Compound & Method & Remark & Density [g/cm3] & Young's modulus [GPa] & ⟨CN_cation⟩ & avg. bond length [Å] & Energy of formation [eV atom⁻¹] \\
\hline
amorphous Si$_{0.56}$Mg$_{0.36}$Al$_{0.08}$O$_{1.6}$ & r2SCAN+rVV10 & a learned potential made the glass & 2.623 & 86.1 & 4.29 & 1.799 & -2.99 \\